Computed values

crystal  system  method  remark  uncorrected oxygen removal energy at the stoichiometric interface with respect to O$_2$ at 0 K [eV per O removed]
a shorted capacitor of polar (Pca21) Hf0.5Zr0.5O2 (001) between Ta-ended TaN(111) electrodes  8 cation planes thick, ordered alloy, rock-salt TaN strained to fit the film, abrupt single-domain model, polarization counted from cubic fluorite, with 1 O removed for each outermost cation at its top interface, polarized away from the top interface  RPBE on r2SCAN+rVV10 geometries  not checked against measurements; an electrode reconstructed in the reference capacitor; includes any change in the interface's reconstruction  4.29
short-circuited Mo(110)/ZrO$_2$(001)/Mo(110) capacitor with a polar Pca2_1 film  8 cation planes thick, bcc Mo strained to fit the film, abrupt single-domain model, polarization counted from cubic fluorite, with 1 O removed for each outermost cation at its top interface, polarized away from the top interface  PBEsol with a finer k-mesh on r2SCAN+rVV10 geometries  not checked against measurements; an energy is sensitive to the k-mesh; includes any change in the interface's reconstruction  4.33